Q: What does r2SCAN meta-GGA give for Ti₄In₂GaC₂ in P6₃/mmc, no. 194?
A: The density is 6.24 g/cm³, the energy above competing phases is 56 meV/atom, the cohesive energy is 5.30 eV/atom and the states at Fermi level is 0.48 per eV per atom.

Task: estimate the r2SCAN meta-GGA result for Sc₅Zr₃ in Amm2, no. 38 (remark: the magnetic order is undecided).
Answer: magnetic moment 0.20 μB per atom

Task: estimate the r2SCAN+rVV10, against HSE06's band edges result for phosphorus replacing sulfur (P(S)) in Zn₃BeS₄ in I4̄2m, no. 121.
Answer: defect's acceptor level, above the valence-band top 1.13 eV, defect's deepest level, from the nearer band edge 1.13 eV, peak energy of the acceptor's emission 2.57 eV and defect's classical barrier to capture 4.68 eV

Q: What does HSE06 hybrid DFT give for CsSmMgSe₃ in Cmcm, no. 63 (remark: 4f levels left out)?
A: The calculated least direct gap is 3.30 eV and the calculated band gap with spin-orbit coupling is 3.10 eV.

Q: What does r2SCAN+rVV10 give for Al₄PS₂Br₅ in Cmc2₁, no. 36?
A: The calculated band gap is 3.74 eV.

Task: estimate the r2SCAN+rVV10 result for Y₂CICl in P321, no. 150.
Answer: barrier to sliding 0.22 meV/Å² and barrier to sliding, at the harder gap if there are two 0.24 meV/Å²

Q: What does r2SCAN meta-GGA give for Cu5AuGa2Al4O12 in P2/m?
A: The shear modulus is 81 GPa and the Young's modulus is 213 GPa.

Task: estimate the DFT (PBEsol) result for NaSr₆O₆F in R3̄, no. 148.
Answer: volume 16.6 Å³ per atom

Task: estimate the r2SCAN meta-GGA result for the (101) surface of AgZn2GaO4 in I-42m.
Answer: surface energy 0.91 J/m²

Q: What does DFT (PBEsol) give for CaNi₃B₂ in P6/mmm, no. 191?
A: The density is 6.11 g/cm³, the energy above competing phases is 17 meV/atom and the states at Fermi level is 0.43 per eV per atom.

Q: What does r2SCAN meta-GGA give for the (0001) RbTiO(OH)₃ surface in R3̄, no. 148?
A: The surface energy is 0.24 J/m².

Task: estimate the r2SCAN+rVV10 result for the (303̄2) PdXe₃₅ surface in P6̄m2, no. 187 (remark: perhaps lowered by a distortion).
Answer: surface energy 0.04 J/m²

Q: What does DFT (PBEsol) give for Al₂S₃ (aluminum sulfide) in Pbcn, no. 60?
A: The volume is 16.6 Å³ per atom.

Task: estimate the r2SCAN+rVV10 result for a (1 0 0)-oriented surface of V₃O₅ (trivanadium pentoxide) in Cmcm, no. 63.
Answer: surface energy 1.20 J/m²

Task: estimate the r2SCAN meta-GGA result for the (1 1 0) ScMgCu₄ surface in F4̄3m, no. 216.
Answer: surface energy 1.65 J/m²

Task: estimate the HSE06 with spin-orbit coupling where it matters, at 300 K result for YAuO₂ in P6₃/mmc, no. 194.
Answer: density-of-states mass of the electrons in HSE06 1.05 mₑ

Task: estimate the r2SCAN meta-GGA result for MgMo₃C₃ in Pm3̄m, no. 221.
Answer: density 7.31 g/cm³, energy above competing phases 360 meV/atom, cohesive energy 5.70 eV/atom and states at Fermi level 0.35 per eV per atom

Task: estimate the HSEsol result for Cs₁₁LiPd₆I₁₂Cl₂₄ in P1, no. 1.
Answer: magnetic moment 0.00 μB per atom

Q: What does r2SCAN+rVV10 give for a (2 1 1)-oriented surface of SiTe₂ (silicon ditelluride) in I2₁3, no. 199?
A: The surface energy is 0.32 J/m².

Task: estimate the DFT-LDA result for MgIn₈ in I4/mmm, no. 139.
Answer: density 7.28 g/cm³, energy above competing phases 7 meV/atom and states at Fermi level 0.34 per eV per atom

Task: estimate the r2SCAN meta-GGA result for the (3 1 1) spinel magnesium scandium selenide surface.
Answer: surface energy 0.67 J/m²

Q: What does r2SCAN meta-GGA give for Li₈ThO₆ in R3̄, no. 148?
A: The volume is 10.2 Å³ per atom.

Q: What does DFT (PBEsol) give for the (1 1 1) ZrIrPt₂ surface in P4/mmm, no. 123?
A: The work function is 5.08 eV.

Q: What does r2SCAN meta-GGA give for a neutral oxygen vacancy (V(O)) in Sr₂IrO₄ (distrontium iridium tetroxide) in I4₁/acd, no. 142 (O-rich conditions)?
A: The formation energy is 3.19 eV.